| Formula | Space group | Case | Method | Remark | Result |
|---|---|---|---|---|---|
| β-Si$_3$N$_4$ | P6$_3$/m | aluminum at the silicon position complexed with boron at the silicon position, lowest-energy configuration for each charge state | DD-r2SCAN | the pair may not be bound; not checked against measurements | lowest eigenvalue of the elastic dipole tensor in charge state -2, with the Fermi level at the VBM (positive for lattice expansion) -5.5 eV; middle eigenvalue of the elastic dipole tensor, charge state -2, E$_F$ at the valence band maximum (positive for lattice expansion) -2.3 eV; most positive principal value of the elastic dipole tensor for charge state -2, Fermi level pinned at the VBM (positive for an expansive defect) -1.0 eV |
| ScF$_3$(100), fivefold site | - | ligand transfer F* + GaCl3 → Cl* + GaFCl2, which hands Cl to a top Sc atom (originally bonded to 5 F), cell area 1.62 nm² | HSE06-D3(BJ)//r2SCAN+rVV10 | not checked against measurements | adsorption energy before reaction (negative if bound) -2.00 eV; ΔE$_r$ from isolated reactants to desorbed products 0.47 eV |
| amorphous multicomponent oxide with In, Ga and Zn cations in a mole ratio of 5:1:6 | - | O atom (bonded to 1 In and 3 Zn at 1.93 to 2.16 Å) (the higher in coupling of 2 such), quenched sample no. 6, free of defects | r2SCAN | such values missed their lab check; a learned potential made the glass | ¹⁷O quadrupolar coupling constant C_Q 2.51 MHz; EFG asymmetry parameter η 0.49 |
| zb-GaN:Be,Hf with Be on 8.33% and Hf on 8.33% of cation sites | - | zero stress, one Ga$_{40}$Be$_4$Hf$_4$N$_{48}$ special quasirandom structure (SQS) | r2SCAN+rVV10 | not checked against measurements | a-axis length 4.487 Å |
| paratellurite (TeO$_2$) | - | silver interstitial | r2SCAN | the spin is unsure; a lower state may be missing | unpaired electron count at charge +3 0.0; unpaired electron count at charge +2 1; unpaired electron count at charge +1 0.0; unpaired electron count at charge -1 0.0; Ag site-projected magnetic moment inside the PAW augmentation sphere, defect charge +2 0.35 μB |
| SiCl$_4$* on Si-terminated tetragonal WSi$_2$(112) with N* preadsorbed at 7.2 nm⁻² | - | A = 1.24 nm² | rev-vdW-DF2 | this method missed its lab check on clean surfaces; the surface itself rearranges | adsorption energy E$_{ads}$ (negative = bound) -0.52 eV; weakening of adsorption relative to the clean surface (positive if weaker) -0.11 eV |
| cubic Nb | Im$\bar{3}$m | oxygen interstitial, 108-atom host supercell | r2SCAN | not checked against measurements | E$_f$(off-center O_Nb) − E$_f$(this site), with any replaced atom at its bulk chemical potential 2.06 eV |
| α-cristobalite SiO2(101) with 4.9 single silanols per nm² | - | reaction O-Zr(NMe2)3* + H2 → O-ZrH(NMe2)2* + HNMe2 (co-reactant's ligand exchange; following O-H* + Zr(NMe2)4 → O-Zr(NMe2)3* + HNMe2; the grafted Zr is bonded to one O and one OH of the surface), 1.63 nm² cell | r2SCAN+rVV10 | the starting surface has a lower form | vacuum-referenced highest occupied level of the unreacted slab -4.99 eV; lowest unoccupied energy level of the starting slab with respect to vacuum -1.20 eV; change in the supercell dipole moment along the outward surface normal from the pre-reaction surface to the TS -0.15 e Å |
| gas-phase dissociative electron attachment e⁻ + PdCl2(tmeda) → PdCl(tmeda) + Cl⁻ | - | tmeda: tetramethylethylenediamine | r2SCAN-D4//ωB97X-D3(BJ) | not checked against measurements | thermodynamic threshold (T = 0 K) -0.02 eV |
| the gas-phase silylation Co(acac)2 + Si2H6 → Co(SiH3)(acac) + SiH3OC(CH3)(CHC(CH3)(O)) | - | acac: acetylacetonate | ωB97M-V//ωB97X-D3(BJ) | - | Eckart tunneling correction factor for the highest transition state at 100 °C 1; Eckart tunneling correction factor for the highest transition state at 200 °C 1; Eckart tunneling correction factor for the highest transition state at 300 °C 1; Eckart tunneling correction factor for the highest transition state at 400 °C 1 |
| Zr-site co-substituted SrZrO$_3$ perovskite (1 Ga + 1 Ta, 8-f.u. cell) | - | lowest-energy configuration found, zero stress, SG P$\bar{1}$, pseudocubic a ≤ b ≤ c, single-domain, 0 K, strain held fixed | LDA | not checked against measurements | ε$_r$ along c between E = −1 and +1 MV/cm 39.6; induced polarization along c at 1 MV/cm 3.42 μC cm⁻²; stored energy density at 1 MV/cm along the c axis 1.70 J/cm³ |
| a-SiO$_2$ (1 OH : 6 Si) with a single Ge interstitial | - | q = +2 e, Fermi level in mid-gap, arithmetic mean over the global-minimum sites of the cells | DD-PBE0 on r2SCAN geometries | not checked against measurements; the glass is a bond-switching model | solution energy (atomic Ge reference) -1.72 eV |
| gaseous Fe(NO)2 | - | name: dinitrosyliron | binary-encounter-Bethe (BEB) theory on Hartree-Fock orbitals with an ωB97M-V threshold | not checked against measurements; its ionization threshold is unsure; spin-contaminated | maximum total electron ionization cross section σ$_{max}$ 8.59 Å²; electron energy at which the ionization cross section peaks 99 eV |
| La-doped polar orthorhombic ZrO$_2$ (Pca2₁) with La on 6.25% of cation sites and charge-compensating vacancies on 1.56% of O sites | - | on a (001) polar-phase template at +2% epitaxial strain, in its own energetically favored orientation, one Zr$_{30}$La$_2$O$_{63}$ quasirandom configuration | r2SCAN+rVV10 | - | mean net Bader charge of La 2.15 e; mean net Bader charge of Zr 2.68 e; mean net Bader charge of O -1.35 e |
| substitutional Co at a site 3.0 Å below the Ru(10$\bar{1}$0) surface | - | - | rev-vdW-DF2 | this method missed its lab check on pure metals; its moment differs between functionals, so its structure may too; a lower magnetic state may have been missed | E$_{sub}$ (Co replacing Ru, vs. solid Ru and FM solid Co) 0.42 eV |
| BP (F-43m) with C on 3.12% of the B sites (1.3×10²¹ cm⁻³) | - | periodic array of neutral dopants, at the undoped r2SCAN lattice, site symmetry -43m | r2SCAN | not checked against measurements | mean NN distance d$_{NN}$ of C 1.939 Å; C offset from the regular lattice position 0.00 Å; average distance from the original host atom to its nearest neighbors before substitution 1.964 Å |
| zincite (ZnO) | - | silver at the zinc position complexed with aluminum at the zinc position, q = 0 | r2SCAN | such values missed their lab check | O 1s E$_B$(defective) − E$_B$(pristine) in the initial-state picture for an atom 3.7 Å from the defect centre -0.57 eV |
| amorphous multicomponent oxide with In, Ga and Zn cations in a mole ratio of 2:3:1 | - | O atom (bonded to 1 In and 2 Ga; 2.73 Å from the defect) (the higher in coupling of 2 such) at an O vacancy holding two H (charge +2; as one H on metal and a hydroxyl; the missing O was bonded to 1 In, 2 Ga and 1 Zn; nearest metals Ga at 1.8 Å, Ga at 2.3 Å, In at 2.4 Å, Zn at 2.8 Å and Ga at 3.4 Å) | HSE06 on r2SCAN geometries | such values missed their lab check; a learned potential made the glass | ¹⁷O quadrupolar coupling constant C_Q 4.46 MHz |
| formation of CH$_2$OH* and H* from CH$_3$OH* on the Ir(211) slab with EtCp preadsorbed at a surface density of 1.6 nm⁻² | - | A = 1.82 nm² | rev-vdW-DF2 | the barrier may be too high, as the path starts above the reactants' lowest state | carbon-hydrogen distance in the activated complex (bond being broken) 1.45 Å; modulus of the imaginary harmonic frequency of the transition structure on a rigid slab 722 cm⁻¹; total net Bader charge of the adsorbed species in the TS geometry 0.01 e; zero-point energy contribution to the forward activation barrier -0.15 eV |
| polar orthorhombic (Pca21) HfO2 with Eu on 6.25% of the cation sites and compensating vacancies on 1.56% of the O sites | - | stress-free, one quasi-random Hf30Eu2O63 cell, lowest unconstrained path found for polarization reversal in 32 formula units | HSE06 on r2SCAN+rVV10 geometries | not checked against measurements | polarisation switching barrier 59.8 meV per formula unit |
| theta-Al2O3 | C2/m | Mg on Al's site next to Mg on Al's site, charge 0, spin 1, on the Al site with 6 O at a mean 1.93 Å and the Al site with 6 O at a mean 1.93 Å, about Ci symmetry, nucleus: O with 2 Al at 1.82 to 1.96 Å and 1 Mg at 2.13 Å, with the most spin, mean of 2 alike | HSE06 | - | isotropic part of the ¹⁷O hyperfine tensor -25.5 MHz; ¹⁷O dipolar hyperfine coupling T (A∥ = a$_{iso}$ + 2T) -60.8 MHz; C$_Q$(¹⁷O) -13.8 MHz; EFG asymmetry parameter η 0.33; ∫(ρ↑ − ρ↓) dV over the atom's Voronoi cell 0.804 electrons; atomic s spin population ρ$_s$ (PAW sphere) 0.012 electrons |
| periclase (MgO) | - | nitrogen at the oxygen position complexed with nitrogen at the oxygen position, charge +1, spin 1/2, about D2h symmetry, nucleus: O with 6 Mg at 1.95 to 2.14 Å, 3.16 Å from the atom with the most spin, mean of 4 alike | DD-PBE0 on HSE06 geometries | this charge is never the stable one | isotropic part of the ¹⁷O hyperfine tensor 0.72 MHz; ¹⁷O dipolar hyperfine coupling T (A∥ = a$_{iso}$ + 2T) -0.13 MHz; C$_Q$(¹⁷O) 0.58 MHz; ∫(ρ↑ − ρ↓) dV over the atom's Voronoi cell -0.001 electrons |
| protonolysis channel of the gas-phase MoBr$_4$ + HN(CH$_3$)$_2$ reaction leading to Mo(N(CH$_3$)$_2$)Br$_3$ + HBr | - | - | transition-state theory with Eckart tunneling on PBE0-D3(BJ)//ωB97X-D3(BJ) | the same calculation in ωB97M-V missed its lab check on rates | common logarithm of the high-pressure limiting rate coefficient in cm³ molecule⁻¹ s⁻¹ at 100 °C -16.5; common logarithm of the high-pressure limiting rate coefficient in cm³ molecule⁻¹ s⁻¹ at 200 °C -16.0; common logarithm of the high-pressure limiting rate coefficient in cm³ molecule⁻¹ s⁻¹ at 300 °C -15.6; common logarithm of the high-pressure limiting rate coefficient in cm³ molecule⁻¹ s⁻¹ at 400 °C -15.3 |
| one Nb adatom at the A step of Ag(111), the step with a square microfacet | - | - | transition-state theory on PBEsol with r2SCAN+rVV10's prefactor | the same calculation in r2SCAN+rVV10 missed its lab check on barriers; the adatom is metastable, as it's lower once it enters or rearranges the surface | rate constant k(25 °C) per path for descent of the step by hopping 0.049 s⁻¹; rate constant k(100 °C) per path for descent of the step by hopping 26 s⁻¹; rate constant k(250 °C) per path for descent of the step by hopping 33000 s⁻¹; rate constant k(400 °C) per path for descent of the step by hopping 1.7e+06 s⁻¹ |
| amorphous multicomponent oxide with In, Ga and Zn cations in a mole ratio of 3:1:2 | - | O atom (bonded to 3 In and 1 Ga; 3.07 Å from the defect) at an O vacancy holding one H (charge +1; as H on metal; the missing O was bonded to 1 In and 2 Zn; nearest metals Zn at 1.9 Å, Zn at 2.0 Å, In at 2.1 Å, In at 3.3 Å and Ga at 3.4 Å) | r2SCAN | such values missed their lab check; a learned potential made the glass | ¹⁷O quadrupolar coupling constant C_Q 3.45 MHz; EFG asymmetry parameter η 0.41 |
| amorphous InGaZnO4 of low density (5.24 g/cm³) | - | O atom (bonded to 2 In and 1 Zn; 3.59 Å from the defect) at an O vacancy with one H 2.5 Å away (charge -1; as H on metal; the missing O was bonded to 2 In and 2 Zn; the metals nearest to the vacant site are In at 1.7 Å, Zn at 1.8 Å, In at 2.1 Å, Zn at 2.3 Å and Ga at 3.4 Å) | HSE06 on r2SCAN geometries | such values missed their lab check; a learned potential made the glass; it may ionize in a larger cell; metals trap two of the electrons, and in HSE06 such forms are almost never as stable as charge +1 | ¹⁷O quadrupolar coupling constant C_Q 5.08 MHz |
| uncovered (111) face of rhodium | - | surface Rh atom (bonded to 9 Rh, and to Cl of the adsorbate; 0.1 Å above the adsorbate-free surface's top heavy atom; one of 2 alike) beside intact adsorbed SiMe2Cl2, coverage 1.01 × 10¹⁴ cm⁻² | r2SCAN+rVV10 | at best metastable, as a reacted form is lower | shortest Rh-Rh bond distance 2.68 Å; longest Rh–Rh bond length 2.71 Å; Rh–Cl bond length to the adsorbate 2.60 Å |
| bare monoclinic WO3(001) | - | ordered monolayer of the phosphonic acid C7H9O3P (R-PO(OH)2 → RPO3H* + H*, R = benzyl, H* on a surface anion), 1.84 molecules per nm², 1 per cell | rev-vdW-DF2 | this kind of calculation missed its lab check; protons moved, so the layer isn't quite the equation's product | monolayer height, measured from the uncoated surface's highest atom to the molecules' highest atom with H omitted 3.4 Å |
| cubic GaAs | - | gold interstitial, charge +1, atom: Ga with 4 As at 2.40 to 2.68 Å and 1 Au at 2.54 Å, 2.5 Å from the defect | PBEsol ΔSCF on r2SCAN geometries | such values missed their lab check, which had only other elements; one k-point can split like atoms by about 0.3 eV | Ga 2p core-level shift (CLS) referenced to the ideal bulk crystal 0.33 eV |
| HfZrO$_4$ | Pc | scandium at the hafnium position complexed with a missing oxygen atom, polar orthorhombic phase, Hf and Zr in alternate (001) planes, charge +2, spin 1/2, on the O site with 2 Hf and 1 Zr at a mean 2.11 Å, about C1 symmetry, nucleus: O with 2 Zr at 2.02 to 2.30 Å and 1 Hf at 2.11 Å, 2.54 Å from the atom with the most spin | PBEsol on HSE06 geometries | the sign means little, as η is near 1 | C$_Q$(¹⁷O) 1.96 MHz |
| SiH$_2$I$_2$ adsorbed on (100)-oriented, Co/Si-terminated CoSi after prior adsorption of 8.5 Cl atoms per nm² | - | A = 1.17 nm² | RPBE//rev-vdW-DF2 | the same calculation in rev-vdW-DF2 missed its lab check on clean surfaces; the surface itself rearranges; it may split as it lands | adsorption energy E$_{ads}$ (negative = bound) 0.21 eV |
| 2H-WSe$_2$ | P6$_3$/mmc | oxygen at the selenium position complexed with tantalum at the tungsten position, 2H polytype, at the measured lattice, charge -1, atom: W with 1 O at 2.07 Å and 5 Se at 2.52 to 2.54 Å, 2.1 Å from the defect | r2SCAN | - | W Bader charge q (ground state) 1.25 e; change in W Bader charge relative to the perfect crystal 0.15 e |